Simulation summary

VRuIr2 (P4/mmm), 193Ir Mössbauer spectrum / r2SCAN / δIS (Ir, rel. to Ir metal) 1.08 mm/s
Ir3Zr (P63/mmc, no. 194), 193Ir Mössbauer spectrum / r2SCAN / δIS (Ir, rel. to Ir metal) 0.60 mm/s
V5Ru6Ir (Immm), 193Ir Mössbauer spectrum / r2SCAN / δIS (Ir, rel. to Ir metal) 1.06 mm/s
Co2FeIr (P4/mmm, no. 123), 193Ir Mössbauer spectrum / r2SCAN / δIS (Ir, rel. to Ir metal) 0.69 mm/s
IrSSe2Y4 (Imma, no. 74), 193Ir Mössbauer spectrum / r2SCAN / δIS (Ir, rel. to Ir metal) 3.37 mm/s
Ir4Sn6Y (I-42m, no. 121), 193Ir Mössbauer spectrum / r2SCAN / δIS (Ir, rel. to Ir metal) -0.69 mm/s
La2RuIrB2N2 (P-4m2), 193Ir Mössbauer spectrum / r2SCAN / δIS (Ir, rel. to Ir metal) 0.95 mm/s
Ca2IrRhZn (Imm2, no. 44), 193Ir Mössbauer spectrum / r2SCAN / δIS (Ir, rel. to Ir metal) 1.57 mm/s
IrNi3 (Pmmn, no. 59), 193Ir Mössbauer spectrum / r2SCAN / δIS (Ir, rel. to Ir metal) 0.71 mm/s
IrSbSe4 (C2/m), 193Ir Mössbauer spectrum / r2SCAN+rVV10 / δIS (Ir, rel. to Ir metal) -0.79 mm/s
IrPd2Sc3 (Cmmm, no. 65), 193Ir Mössbauer spectrum / r2SCAN / δIS (Ir, rel. to Ir metal) 1.89 mm/s
In2IrRh (Fm-3m, no. 225), 193Ir Mössbauer spectrum / r2SCAN / δIS (Ir, rel. to Ir metal) -1.45 mm/s / Ir Mössbauer ΔEQ 0.00 mm/s